{"formula": "ScBiSr₂O₆", "sg": "P2₁/c, No. 14", "xc": "r2SCAN", "position of the strongest infrared absorption band [cm⁻¹]": 550, "intensity of the strongest IR band [km/mol]": 1081, "summed IR intensity ΣI_IR [km/mol]": 9245, "maximum polar LO phonon wavenumber [cm⁻¹]": 677}
{"formula": "Al₂SeS₂", "sg": "I4₁md, No. 109", "case": "p-type conduction", "xc": "r2SCAN+SOC", "thermopower at 900 K for a doping level of 1e+18 cm⁻³ [uV/K]": 807, "thermopower at 900 K for a doping level of 1e+19 cm⁻³ [uV/K]": 608, "thermopower at 900 K for a doping level of 1e+20 cm⁻³ [uV/K]": 410, "thermopower at 900 K for a doping level of 1e+21 cm⁻³ [uV/K]": 213}
{"formula": "HfAg₂Ba₂Se₅", "sg": "C2/m, No. 12", "case": "p-type conduction", "xc": "HSE06+SOC", "thermopower at 600 K for a doping level of 1e+18 cm⁻³ [uV/K]": 487, "thermopower at 600 K for a doping level of 1e+19 cm⁻³ [uV/K]": 293, "thermopower at 600 K for a doping level of 1e+20 cm⁻³ [uV/K]": 129, "thermopower at 600 K for a doping level of 1e+21 cm⁻³ [uV/K]": 61}
{"formula": "BaScF5", "sg": "C2/c", "case": "holes", "xc": "HSE06+SOC", "remark": "The holes are so heavy that they may hop rather than move in bands, which the calculation assumes", "thermopower at 900 K for a doping level of 1e+18 cm⁻³ [uV/K]": 921, "thermopower at 900 K for a doping level of 1e+19 cm⁻³ [uV/K]": 723, "thermopower at 900 K for a doping level of 1e+20 cm⁻³ [uV/K]": 524, "thermopower at 900 K for a doping level of 1e+21 cm⁻³ [uV/K]": 327}
{"formula": "YBO₂Te", "sg": "Cmc2₁, No. 36", "xc": "r2SCAN", "ε(0)": 10}
{"formula": "SnIn₂NiO₆", "sg": "R3, No. 146", "case": "T/K = 600", "xc": "r2SCAN+U", "intragranular κ_lat along the a axis (grain size 100 nm) [W/m-K]": 3.6, "lattice thermal conductivity along the b axis within a single 100 nm grain [W/m-K]": 3.6, "lattice thermal conductivity along the c axis within a single 100 nm grain [W/m-K]": 3.3}
{"formula": "Cr₄OF₁₁", "sg": "P1, No. 1", "xc": "r2SCAN+U and HSE06", "remark": "signs depend on the cell's orientation", "piezoelectric matrix element d11 (strain-charge form) [pC/N]": 0.0, "piezoelectric matrix element d12 (strain-charge form) [pC/N]": 0.2, "piezoelectric matrix element d13 (strain-charge form) [pC/N]": -0.6, "piezoelectric matrix element d14 (strain-charge form) [pC/N]": 0.3, "piezoelectric matrix element d15 (strain-charge form) [pC/N]": 0.1, "piezoelectric matrix element d16 (strain-charge form) [pC/N]": 0.3}
{"formula": "BaNi(SeO3)2", "sg": "C2/c", "case": "at 300 K", "xc": "r2SCAN+U", "lattice thermal conductivity [W/m-K]": 1.4, "lattice thermal conductivity κ_l in the absence of isotopic disorder [W/m-K]": 1.4, "lattice thermal conductivity κ_L for 100 nm grains [W/m-K]": 1.2, "phononic thermal diffusivity [mm²/s]": 0.68, "volumetric heat capacity at constant volume [MJ/(m³ K)]": 2.01, "heat-capacity-weighted anharmonic phonon linewidth as a percentage of frequency": 4.5}